crystal; theory; calculated band gap [eV]; expt.
c-indium sesquioxide; G0W0 with spin-orbit coupling; 2.85; band gap 2.8 eV (cubic, direct)